Calculated properties

a Si dangling bond (backed by three C) with added H near the interface of nitrided SiO2 on the polar faces of 4H-SiC, 0.7 Å into the 4H-SiC from interface 1, the Si face, (0001), of 4H-SiC against nitrided SiO2 by r2SCAN (remark: one site in one model; this method missed its lab check) -> length of the Si-H bond, charge 0 1.481 Å, harmonic Si-H stretch frequency at charge 0 2224 cm⁻¹, Si-H stretching-mode wavenumber including anharmonicity, charge state 0 2157 cm⁻¹, harmonic ω(Si-D) at charge state 0 1600 cm⁻¹, anharmonic Si-deuterium stretching vibrational frequency in the 0 charge state 1565 cm⁻¹
Si dangling bond (backed by three N) with added H near the interface of SiO2 on Si3N4, a-Si3N4 side of interface 1, d = 2.0 Å by r2SCAN (remark: one site in one model; this method missed its lab check) -> length of the Si-H bond, charge 0 1.469 Å, harmonic Si-H stretch frequency at charge 0 2293 cm⁻¹, Si-H stretching-mode wavenumber including anharmonicity, charge state 0 2226 cm⁻¹, harmonic ω(Si-D) at charge state 0 1650 cm⁻¹, anharmonic Si-deuterium stretching vibrational frequency in the 0 charge state 1615 cm⁻¹
N_Si + H near the SiO2/Si(001) interface, located in Si, interface 1 at a distance of 2.8 Å by r2SCAN (remark: one site in one model; this method missed its lab check) -> length of the Si-H bond, charge 0 1.483 Å, harmonic Si-H stretch frequency at charge 0 2225 cm⁻¹, Si-H stretching-mode wavenumber including anharmonicity, charge state 0 2152 cm⁻¹, harmonic ω(Si-D) at charge state 0 1601 cm⁻¹, anharmonic Si-deuterium stretching vibrational frequency in the 0 charge state 1563 cm⁻¹
Si dangling-bond site (backing atoms Si, Si, O) with incorporated hydrogen in the vicinity of the interface of HfO2 with (001)-oriented Si, 0.5 Å into the silicon from its upper (001) interface with HfO2 (interface 1) by r2SCAN (remark: one site in one model; this method missed its lab check) -> length of the Si-H bond, charge 0 1.484 Å, harmonic Si-H stretch frequency at charge 0 2206 cm⁻¹, Si-H stretching-mode wavenumber including anharmonicity, charge state 0 2139 cm⁻¹, harmonic ω(Si-D) at charge state 0 1587 cm⁻¹, anharmonic Si-deuterium stretching vibrational frequency in the 0 charge state 1552 cm⁻¹
Si dangling bond (backed by two Ge and one Si) with added H near the interface of HfO2/SiO2 on Si0.75Ge0.25(001) strained to Si, 0.6-Å depth in Si0.75Ge0.25 relative to interface 4, where the lower (001) face of Si0.75Ge0.25 meets SiO2 by r2SCAN (remark: one site in one model; this method missed its lab check) -> length of the Si-H bond, charge 0 1.475 Å, harmonic Si-H stretch frequency at charge 0 2283 cm⁻¹, Si-H stretching-mode wavenumber including anharmonicity, charge state 0 2224 cm⁻¹, harmonic ω(Si-D) at charge state 0 1643 cm⁻¹, anharmonic Si-deuterium stretching vibrational frequency in the 0 charge state 1612 cm⁻¹